harmonic transition-state theory on RPBE//rev-vdW-DF2 predicts that Hf(CH3)* dissociation to Hf(CH2)* + H* over Si-terminated HfSi(210) (lattice constants b < c < a) has a decadic logarithm of the forward rate coefficient in s⁻¹ at 200 °C of 2.9, a decadic logarithm of the forward rate coefficient in s⁻¹ at 300 °C of 4.6, a decadic logarithm of the forward rate coefficient in s⁻¹ at 400 °C of 5.9 and a log10 of the reverse reaction rate per site in s⁻¹ at unit coverages and 300 °C of 8.5.